Relaxed structures from a DFT study of a free-standing 2.94 nm thick (100) film of Co (Fm-3m); 17 atomic layers

They can include metastable forms, forms that only their symmetry keeps from distorting, and reference structures, such as a clean host or a free molecule. Many lattices were held, and may come from another functional.

A film (17 Co atoms, net moment 27.7 μB), relaxed in PBEsol:
17
Lattice="2.4482 0 0 0 2.4482 0 0 0 42.7" pbc="T T F"
Co 0 0 7.542
Co 1.224 1.224 9.205
Co 0 0 10.961
Co 1.224 1.224 12.686
Co 0 0 14.422
Co 1.224 1.224 16.153
Co 0 0 17.887
Co 1.224 1.224 19.619
Co 0 0 21.35
Co 1.224 1.224 23.081
Co 0 0 24.813
Co 1.224 1.224 26.547
Co 0 0 28.278
Co 1.224 1.224 30.014
Co 0 0 31.739
Co 1.224 1.224 33.495
Co 0 0 35.158
